Simulation summary

ferroelectric orthorhombic hafnium(IV) oxide, Mg–La defect pair (Mg$_{\mathrm{Hf}}$–La$_{\mathrm{Hf}}$) by r2SCAN (remark: the host may rearrange around La_Hf–Mg_Hf(+2); the host may rearrange around La_Hf(+1); the host may rearrange around Mg_Hf(+1)) -> binding energy (positive if they attract) (La_Hf(+1) + Mg_Hf(+1) → La_Hf–Mg_Hf(+2)) 0.83 eV